Simulation summary

Formula  Case  Theory  Remark  Result
bare W-terminated (0001) WC  reaction MoF6 → MoF4* + F* + F* (in which further bonds part too), 0.88 nm² cell, gas at 10 Pa  transition-state theory on rev-vdW-DF2//r²SCAN+rVV10  this method missed its lab check on sticking probabilities; a higher saddle may lie on the way; an upper limit; no saddle was found; other bonds change too  log10 of the reaction probability per collision (250 °C) 0.0
clean (0001) facet of Ru  reaction C2H5S* → C2H5* + S* at a full inhibitor layer of diethyl sulfide (bound by Et2S → C2H5S* + C2H5*; 2.5 per nm²), 1.57 nm² cell  transition-state theory on r²SCAN+rVV10  this method missed its lab check on layers' densities and losses; with estimated vibrations  Arrhenius activation energy of the forward reaction (250 °C) 0.59 eV; log10 of the prefactor of the forward reaction in s⁻¹ (250 °C) 13.3; log10 of the rate constant of the forward reaction in s⁻¹ (250 °C) 7.5; log10 of the forward rate per site in s⁻¹, ignoring the reverse reaction (250 °C) 7.5
clean (110) facet of W  reaction C6H18NSi2* → CH2* + C5H16NSi2* at a full inhibitor layer of hexamethyldisilazane (bound by SiMe3(NHSiMe3) → Si2C6H18N* + ½ H2; 2.0 per nm²), 1.48 nm² cell  transition-state theory on rev-vdW-DF2//r²SCAN+rVV10  r2SCAN+rVV10 missed its lab check on layers' densities and losses; some of the layer's molecules broke further as it was packed; the products may lie far above their lowest places; with estimated vibrations  log10 of the reverse rate constant in s⁻¹ (250 °C) 10.2
amorphous RuO2 film on Ru(0001) bearing 3.8 OH/nm² (model of the native oxide on Ru)  reaction Ru(EtCp)2 → C14H17Ru* + H* (by C-H scission, and then H2O leaves to the gas; Ru(EtCp)2 = bis(ethylcyclopentadienyl)ruthenium) at a full inhibitor layer of pyridine (bound by pyridine → pyridine*; 1.9 per nm²), less one molecule per cell,, 1.57 nm² cell, gas at 10 Pa  transition-state theory on r²SCAN+rVV10  not checked against measurements; a higher saddle may lie on the way; an unconfirmed saddle; one patch of a glass that a learned potential made; with estimated vibrations  Arrhenius activation energy of the reaction from the adsorbed state (250 °C) 1.09 eV; log10 of the prefactor of the reaction from the adsorbed state in s⁻¹ (250 °C) 13.5; log10 of the rate constant of the reaction from the adsorbed state in s⁻¹ (250 °C) 3.1; log10 of the reverse rate constant in s⁻¹ (250 °C) 7.9; log10 of the reaction probability per collision (250 °C) -6.6
hydroxylated wurtzite ZnO(0001), with 5.6 bridging OH per nm²  MoCl5 adsorbed, 1.08 nm² cell  r²SCAN+rVV10  includes a rearrangement of the surface; the polar slab has an unscreened field  change in the cell's dipole moment on adsorption (positive if its positive end points outward) -1.55 e Å; zero-point correction to the adsorption energy 0.08 eV; harmonic entropy of adsorption (250 °C, 1 bar) -191 J/(mol K)
clean TiN(100)  reaction MoO2Cl2 → MoO2Cl2* (between the inhibitors) at a full inhibitor layer of butanoic acid (bound by nPrCOOH → C4H7O2* + ½ H2; 5.6 per nm²), less one molecule per cell,, 1.78 nm² cell, gas at 10 Pa  transition-state theory on r²SCAN+rVV10  not checked against measurements; from a constrained structure, not a true saddle; the adsorbed precursor is ionized, so this holds only at about one per cell; the product can fall back, so it assumes a further step that takes 1 s; the top may be a constrained point on the way into the layer; with estimated vibrations  log10 of the net rate per site in s⁻¹, ignoring competing reactions (250 °C) 4.1; log10 of the net rate per site in s⁻¹, ignoring competing reactions (400 °C) 3.0; log10 of the net rate per site in s⁻¹, ignoring competing reactions (550 °C) -0.1
amorphous MoO3 with 4.1 OH per nm² (a model of molybdenum's native oxide)  reaction O-H* + MoCl5 → O-MoCl4* + HCl at a full inhibitor layer of pyridine (bound by pyridine → C5H4N* + H*; 2.0 per nm²), less one molecule per cell,, 1.46 nm² cell  r²SCAN+rVV10  not checked against measurements; a structure isn't fully relaxed; one patch of a glass that a learned potential made  reaction energy (from the separated reactants to the separated products) -1.08 eV
amorphous HfO2 with 6.7 OH/nm²  reaction Mo(PhEt)2 → Mo(PhEt)* + PhEt (Mo(PhEt)2 = bis(ethylbenzene)molybdenum), 1.19 nm² cell  r²SCAN+rVV10  this method missed its lab check on barriers; a lower path may exist; an approximate top, which may be no true saddle; crowded by its periodic images; its electronic state is in doubt; one patch of a glass that a learned potential made; the saddle covers only part of the step  activation barrier (from the adsorbed state) 2.14 eV; transition-state energy (relative to the separated reactants) 0.74 eV
amorphous SiO2 with 4.1 OH/nm²  reaction O-H* + GaCl3 → O-GaCl2* + HCl at a full inhibitor layer of (dimethylamino)trimethylsilane (bound by SiMe3(NMe2) + H* → SiC3H9* + C2H7N; 2.8 per nm²), less one molecule per cell,, 1.45 nm² cell  r²SCAN+rVV10  not checked against measurements; one patch of a glass that a learned potential made; the slab has a lower form  transition-state energy (relative to the separated reactants) -0.28 eV; activation barrier (from the adsorbed state) 0.81 eV; shift of the transition-state energy by the inhibitor (inhibited less uninhibited surface, each at its best site) 0.30 eV; reaction energy (from the separated reactants to the adsorbed products) -0.61 eV; reaction energy (from the separated reactants to the separated products) -0.17 eV
clean (111) facet of Cu  reaction Ru(EtCp)2 → C14H17Ru* + H* (by C-H scission; Ru(EtCp)2 = bis(ethylcyclopentadienyl)ruthenium) at a full inhibitor layer of p-toluidine (bound by toluidine → C7H8N* + ½ H2; 4.0 per nm²), less one molecule per cell,, 1.48 nm² cell, gas at 10 Pa  transition-state theory on optB88-vdW//r²SCAN+rVV10  not checked against measurements; an unconfirmed saddle; assumes that the H is carried off; the inhibitors move aside, over an unknown barrier; with estimated vibrations  log10 of the net rate per site in s⁻¹, ignoring competing reactions (150 °C) -0.3; log10 of the net rate per site in s⁻¹, ignoring competing reactions (250 °C) -0.4; log10 of the net rate per site in s⁻¹, ignoring competing reactions (350 °C) -0.4
clean (110) facet of Mo  reaction MoO2Br2 → MoOBr2* + O* at a full inhibitor layer of butanethiol (bound by BuSH → C4H9S* + ½ H2; 5.9 per nm²), 1.54 nm² cell  rev-vdW-DF2//r²SCAN+rVV10  not checked against measurements; the inhibitors move aside, over an unknown barrier  reaction energy (from the separated reactants to the adsorbed products) -1.83 eV
β-Si3N4(0001) with 6.0 Cl and 6.0 NH per nm²  reaction Ru(dmbd)(CO)3 → Ru(dmbd)(CO)2* + CO (Ru(dmbd)(CO)3 = tricarbonyl(2,3-dimethylbutadiene)ruthenium), 1.50 nm² cell, gas at 10 Pa  transition-state theory on rev-vdW-DF2//r²SCAN+rVV10  this method missed its lab check on sticking probabilities  Arrhenius activation energy of the reaction from the adsorbed state (250 °C) 1.64 eV; log10 of the rate constant of the reaction from the adsorbed state in s⁻¹ (250 °C) -2.2; log10 of the reverse rate constant in s⁻¹ (250 °C) 11.2; log10 of the reaction probability per collision (250 °C) -17.1